triclinic CuWO4 (P-1): theory against experiment

### Density
| source | value | notes |
|---|---|---|
| DFT (PBEsol) | 7.77 g/cm³ | calculated |
| hybrid DFT (HSE06) | 7.56 g/cm³ | calculated |
| r²SCAN+U+rVV10 | 7.87 g/cm³ | calculated |
| DFT (r2SCAN) | 7.74 g/cm³ | calculated |
| r²SCAN+U | 7.73 g/cm³ | calculated |
| r²SCAN+rVV10 | 7.89 g/cm³ | calculated |
| measured | 7.5 g/cm³ | 298 K |
| measured | 7.79 g/cm³ | distorted wolframite, single crystal, X-ray density, X-ray diffraction |